{"formula": "galena (PbS)", "sg": "Fm3̄m, cubic", "case": "uniaxial strain ∥ [001]: +1.5%", "xc": "GW (G₀W₀@PBE)", "calculated E_g [eV]": 0.67, "measured": "unstrained PbS (NaCl type, Fm-3m): band gap = 0.42 eV"}
{"formula": "CuAu-type InGaAs₂", "case": "under biaxial strain of +0.75% in the (001) plane", "xc": "DFT (PBE)", "unit cell dimension a [angstrom]": 4.246, "lattice parameter c [angstrom]": 5.953, "mass density [g cm⁻³]": 5.174, "mean nearest-neighbour distance [angstrom]": 2.562, "shortest center-to-vertex distance in the Ga coordination polyhedron [angstrom]": 2.529, "largest Ga–ligand distance in the first coordination shell [angstrom]": 2.529}
{"formula": "BaSrF₄ (barium strontium fluoride)", "sg": "R3̄m, rhombohedral", "xc": "DFT (PBEsol)", "elastic constant C33 [GPa]": 107.8, "elastic constant C44 [GPa]": 30.66, "ν_VRH": 0.314, "longitudinal sound speed in the polycrystalline material [km s⁻¹]": 4.729, "shear sound speed (polycrystalline) [km s⁻¹]": 2.464, "elastic Debye temperature θ_D [K]": 315.6}
{"formula": "CoNiSi₂ (cobalt nickel silicide)", "sg": "P2₁, monoclinic", "xc": "PET-OMat-S (machine-learned potential)", "formation energy per atom [eV/atom]": -0.52}
{"formula": "Mn₂FeCo intermetallic", "sg": "Pmmm, orthorhombic", "xc": "DFT (PBE)", "remark": "doubtful: it includes the strain energy of another functional's geometry", "formation energy per atom [eV/atom]": 0.14}
{"formula": "Sc₂YN₃ (scandium yttrium nitride)", "sg": "C2/m, monoclinic", "xc": "DFT (PBEsol)", "mass density [g cm⁻³]": 4.988, "mean nearest-neighbour distance [angstrom]": 2.250, "unit cell dimension a [angstrom]": 14.23, "b [angstrom]": 3.254, "lattice parameter c [angstrom]": 6.523, "lattice angle β of the conventional cell [deg]": 103.3}
{"formula": "NbNi₂Zn intermetallic", "sg": "P4/mmm, tetragonal", "xc": "DFT (PBE)", "calculated E_g [eV]": 0.00}
{"formula": "CdMg₃S₃Te", "sg": "P3m1, trigonal", "case": "under biaxial strain of +2% in the (0001) plane", "xc": "PET-MAD-S 1.6+D3(BJ) (machine-learned potential)", "strain-induced change in total energy [meV atom⁻¹]": 5.243, "mean in-plane stress σ_∥ (positive = tensile) [GPa]": 1.640}